Within r2SCAN+rVV10//rev-vdW-DF2, MoOCl4* dissociation to MoCl4* + O* on O/Mo(321) with an initial coverage of 10.8 O atoms/nm² (simulation cell of 1.11 nm² in the surface plane) (remark: the same calculation in rev-vdW-DF2 missed its lab check on clean surfaces' barriers; the layer rearranges into a higher form than its reference, and a lower one may exist; it may split as it lands; the barrier may be far too high, as the top wasn't joined to the reactant; no saddle, as the path falls straight to the products) is found to have an energy of the proposed path's top above the adsorbed reactant of 0.57 eV.